Computed values

triclinic MgMo6Se8 [P-1] / DFT-r2SCAN / elastic shear modulus 23 GPa / elastic modulus (E) 61 GPa
orthorhombic La2RuPtAl2 [Pmc21] / DFT-r2SCAN / elastic shear modulus 21 GPa / elastic modulus (E) 58 GPa